{"compound": "Sr2PbS3", "space_group": "Immm, No. 71", "method": "r2SCAN+rVV10 shifted to the HSE06 gap", "threshold energy for direct absorption of 1 per micrometer [eV]": 2.94, "calculated onset energy in excess of the band gap E_g [eV]": 0.08, "threshold energy for direct absorption of 10 per micrometer [eV]": 3.00, "direct contribution to the absorption coefficient at 589 nm [per μm]": 0.00, "limiting efficiency of a 0.5-micrometre-thick solar cell based on the direct absorption spectrum [%]": 5.1}
{"compound": "SbF3", "space_group": "Ama2, No. 40", "method": "r2SCAN shifted to the HSE06 gap + spin-orbit coupling", "threshold energy for direct absorption of 1 per micrometer [eV]": 6.02, "calculated onset energy in excess of the band gap E_g [eV]": 0.31, "threshold energy for direct absorption of 10 per micrometer [eV]": 6.09, "direct contribution to the absorption coefficient at 589 nm [per μm]": 0.00, "limiting efficiency of a 0.5-micrometre-thick solar cell based on the direct absorption spectrum [%]": 0.0}
{"compound": "RaEuBr4", "space_group": "C2/c", "method": "r2SCAN+rVV10 shifted to the HSE06 gap", "threshold energy for direct absorption of 1 per micrometer [eV]": 2.75, "calculated onset energy in excess of the band gap E_g [eV]": 0.00, "threshold energy for direct absorption of 10 per micrometer [eV]": 2.76, "direct contribution to the absorption coefficient at 589 nm [per μm]": 0.00, "limiting efficiency of a 0.5-micrometre-thick solar cell based on the direct absorption spectrum [%]": 6.6}
{"compound": "FrVI3", "space_group": "P63/mmc, No. 194", "method": "r2SCAN+U+rVV10 shifted to the HSE06 gap", "threshold energy for direct absorption of 1 per micrometer [eV]": 3.89, "calculated onset energy in excess of the band gap E_g [eV]": 0.20, "threshold energy for direct absorption of 10 per micrometer [eV]": 4.74, "direct contribution to the absorption coefficient at 589 nm [per μm]": 0.00, "limiting efficiency of a 0.5-micrometre-thick solar cell based on the direct absorption spectrum [%]": 0.1}
{"compound": "NaBe2(BO3)F2", "space_group": "C2, No. 5", "method": "r2SCAN shifted to the HSE06 gap", "threshold energy for direct absorption of 1 per micrometer [eV]": 8.64, "calculated onset energy in excess of the band gap E_g [eV]": 0.66, "threshold energy for direct absorption of 10 per micrometer [eV]": 9.74, "direct contribution to the absorption coefficient at 589 nm [per μm]": 0.00, "limiting efficiency of a 0.5-micrometre-thick solar cell based on the direct absorption spectrum [%]": 0.0}
{"compound": "CsK2Ca2Cl7", "space_group": "I4/mmm, No. 139", "method": "r2SCAN+rVV10 shifted to the HSE06 gap", "threshold energy for direct absorption of 1 per micrometer [eV]": 6.53, "calculated onset energy in excess of the band gap E_g [eV]": 0.17, "threshold energy for direct absorption of 10 per micrometer [eV]": 7.12, "direct contribution to the absorption coefficient at 589 nm [per μm]": 0.00, "limiting efficiency of a 0.5-micrometre-thick solar cell based on the direct absorption spectrum [%]": 0.0}
{"compound": "CaMn3(CO3)4", "space_group": "R32, No. 155", "method": "r2SCAN+U shifted to the HSE06 gap", "threshold energy for direct absorption of 1 per micrometer [eV]": 5.25, "calculated onset energy in excess of the band gap E_g [eV]": 0.10, "threshold energy for direct absorption of 10 per micrometer [eV]": 5.73, "direct contribution to the absorption coefficient at 589 nm [per μm]": 0.00, "limiting efficiency of a 0.5-micrometre-thick solar cell based on the direct absorption spectrum [%]": 0.0}
{"compound": "Ba2MgS2Cl2", "space_group": "I4/mmm, No. 139", "method": "r2SCAN+rVV10 shifted to the HSE06 gap", "threshold energy for direct absorption of 1 per micrometer [eV]": 4.49, "calculated onset energy in excess of the band gap E_g [eV]": 0.97, "threshold energy for direct absorption of 10 per micrometer [eV]": 4.93, "direct contribution to the absorption coefficient at 589 nm [per μm]": 0.00, "limiting efficiency of a 0.5-micrometre-thick solar cell based on the direct absorption spectrum [%]": 0.0}
{"compound": "C16H28Cl2N4PdS2", "space_group": "P-1, No. 2", "method": "r2SCAN+rVV10 shifted to the HSE06 gap", "threshold energy for direct absorption of 1 per micrometer [eV]": 4.98, "calculated onset energy in excess of the band gap E_g [eV]": 0.79, "threshold energy for direct absorption of 10 per micrometer [eV]": 5.58, "direct contribution to the absorption coefficient at 589 nm [per μm]": 0.00, "limiting efficiency of a 0.5-micrometre-thick solar cell based on the direct absorption spectrum [%]": 0.0}
{"compound": "C12H28Br12Cu6N4Pb", "space_group": "R-3, No. 148", "method": "r2SCAN shifted to the HSE06 gap + spin-orbit coupling", "threshold energy for direct absorption of 1 per micrometer [eV]": 3.49, "calculated onset energy in excess of the band gap E_g [eV]": 0.04, "threshold energy for direct absorption of 10 per micrometer [eV]": 3.58, "direct contribution to the absorption coefficient at 589 nm [per μm]": 0.00, "limiting efficiency of a 0.5-micrometre-thick solar cell based on the direct absorption spectrum [%]": 1.3}
{"compound": "TiSi2O6", "space_group": "Pbca, No. 61", "method": "r2SCAN shifted to the HSE06 gap", "threshold energy for direct absorption of 1 per micrometer [eV]": 6.07, "calculated onset energy in excess of the band gap E_g [eV]": 0.10, "threshold energy for direct absorption of 10 per micrometer [eV]": 6.19, "direct contribution to the absorption coefficient at 589 nm [per μm]": 0.00, "limiting efficiency of a 0.5-micrometre-thick solar cell based on the direct absorption spectrum [%]": 0.0}
{"compound": "KBBr4", "space_group": "Pmn21, No. 31", "method": "r2SCAN+rVV10 shifted to the HSE06 gap", "threshold energy for direct absorption of 1 per micrometer [eV]": 6.19, "calculated onset energy in excess of the band gap E_g [eV]": 0.25, "threshold energy for direct absorption of 10 per micrometer [eV]": 6.66, "direct contribution to the absorption coefficient at 589 nm [per μm]": 0.00, "limiting efficiency of a 0.5-micrometre-thick solar cell based on the direct absorption spectrum [%]": 0.0}
{"compound": "HIO3", "space_group": "P212121, No. 19", "method": "r2SCAN+rVV10 shifted to the HSE06 gap", "threshold energy for direct absorption of 1 per micrometer [eV]": 4.53, "calculated onset energy in excess of the band gap E_g [eV]": 0.07, "threshold energy for direct absorption of 10 per micrometer [eV]": 4.72, "direct contribution to the absorption coefficient at 589 nm [per μm]": 0.00, "limiting efficiency of a 0.5-micrometre-thick solar cell based on the direct absorption spectrum [%]": 0.0}
{"compound": "CuMnF6", "space_group": "R-3", "method": "r2SCAN+U shifted to the HSE06 gap", "threshold energy for direct absorption of 1 per micrometer [eV]": 3.30, "calculated onset energy in excess of the band gap E_g [eV]": 0.22, "threshold energy for direct absorption of 10 per micrometer [eV]": 3.32, "direct contribution to the absorption coefficient at 589 nm [per μm]": 0.00, "limiting efficiency of a 0.5-micrometre-thick solar cell based on the direct absorption spectrum [%]": 1.7}
{"compound": "Ba3Tb2O5Cl2", "space_group": "I4/mmm, No. 139", "method": "r2SCAN shifted to the HSE06 gap", "remark": "4f levels left out", "threshold energy for direct absorption of 1 per micrometer [eV]": 5.77, "calculated onset energy in excess of the band gap E_g [eV]": 0.77, "threshold energy for direct absorption of 10 per micrometer [eV]": 6.26, "direct contribution to the absorption coefficient at 589 nm [per μm]": 0.00, "limiting efficiency of a 0.5-micrometre-thick solar cell based on the direct absorption spectrum [%]": 0.0}
{"compound": "YbO2", "space_group": "C2/m", "method": "r2SCAN shifted to the HSE06 gap", "threshold energy for direct absorption of 1 per micrometer [eV]": 4.52, "calculated onset energy in excess of the band gap E_g [eV]": 0.06, "threshold energy for direct absorption of 10 per micrometer [eV]": 4.69, "direct contribution to the absorption coefficient at 589 nm [per μm]": 0.00, "limiting efficiency of a 0.5-micrometre-thick solar cell based on the direct absorption spectrum [%]": 0.0}
{"compound": "LiPaO3", "space_group": "Pnma, No. 62", "method": "r2SCAN shifted to the HSE06 gap", "threshold energy for direct absorption of 1 per micrometer [eV]": 4.48, "calculated onset energy in excess of the band gap E_g [eV]": 0.08, "threshold energy for direct absorption of 10 per micrometer [eV]": 4.58, "direct contribution to the absorption coefficient at 589 nm [per μm]": 0.00, "limiting efficiency of a 0.5-micrometre-thick solar cell based on the direct absorption spectrum [%]": 0.0}
{"compound": "CH3Cl", "space_group": "Cmc21, No. 36", "method": "r2SCAN+rVV10 shifted to the HSE06 gap", "threshold energy for direct absorption of 1 per micrometer [eV]": 7.28, "calculated onset energy in excess of the band gap E_g [eV]": 0.13, "threshold energy for direct absorption of 10 per micrometer [eV]": 7.72, "direct contribution to the absorption coefficient at 589 nm [per μm]": 0.00, "limiting efficiency of a 0.5-micrometre-thick solar cell based on the direct absorption spectrum [%]": 0.0}
{"compound": "CuH3IO6·H2O", "space_group": "P212121, No. 19", "method": "r2SCAN+rVV10 shifted to the HSE06 gap", "threshold energy for direct absorption of 1 per micrometer [eV]": 3.88, "calculated onset energy in excess of the band gap E_g [eV]": 0.02, "threshold energy for direct absorption of 10 per micrometer [eV]": 4.40, "direct contribution to the absorption coefficient at 589 nm [per μm]": 0.00, "limiting efficiency of a 0.5-micrometre-thick solar cell based on the direct absorption spectrum [%]": 0.1}
{"compound": "Sr2Cu(PO4)2", "space_group": "C2/m, No. 12", "method": "r2SCAN shifted to the HSE06 gap", "threshold energy for direct absorption of 1 per micrometer [eV]": 4.26, "calculated onset energy in excess of the band gap E_g [eV]": 0.06, "threshold energy for direct absorption of 10 per micrometer [eV]": 4.26, "direct contribution to the absorption coefficient at 589 nm [per μm]": 0.00, "limiting efficiency of a 0.5-micrometre-thick solar cell based on the direct absorption spectrum [%]": 0.0}
{"compound": "Cs2Li2TiS4", "space_group": "P42/mcm, No. 132", "method": "r2SCAN+rVV10 shifted to the HSE06 gap", "threshold energy for direct absorption of 1 per micrometer [eV]": 3.83, "calculated onset energy in excess of the band gap E_g [eV]": 0.44, "threshold energy for direct absorption of 10 per micrometer [eV]": 3.98, "direct contribution to the absorption coefficient at 589 nm [per μm]": 0.00, "limiting efficiency of a 0.5-micrometre-thick solar cell based on the direct absorption spectrum [%]": 0.3}
{"compound": "BaAl4O7", "space_group": "Pnma, No. 62", "method": "r2SCAN shifted to the HSE06 gap", "threshold energy for direct absorption of 1 per micrometer [eV]": 6.55, "calculated onset energy in excess of the band gap E_g [eV]": 0.52, "threshold energy for direct absorption of 10 per micrometer [eV]": 7.36, "direct contribution to the absorption coefficient at 589 nm [per μm]": 0.00, "limiting efficiency of a 0.5-micrometre-thick solar cell based on the direct absorption spectrum [%]": 0.0}
{"compound": "K3GdSi2O7", "space_group": "P63/mcm, No. 193", "method": "r2SCAN shifted to the HSE06 gap", "threshold energy for direct absorption of 1 per micrometer [eV]": 6.10, "calculated onset energy in excess of the band gap E_g [eV]": 0.87, "threshold energy for direct absorption of 10 per micrometer [eV]": 6.72, "direct contribution to the absorption coefficient at 589 nm [per μm]": 0.00, "limiting efficiency of a 0.5-micrometre-thick solar cell based on the direct absorption spectrum [%]": 0.0}
{"compound": "RbTcHCl6", "space_group": "P1, No. 1", "method": "r2SCAN+rVV10 shifted to the HSE06 gap", "threshold energy for direct absorption of 1 per micrometer [eV]": 2.95, "calculated onset energy in excess of the band gap E_g [eV]": 0.08, "threshold energy for direct absorption of 10 per micrometer [eV]": 3.85, "direct contribution to the absorption coefficient at 589 nm [per μm]": 0.00, "limiting efficiency of a 0.5-micrometre-thick solar cell based on the direct absorption spectrum [%]": 5.0}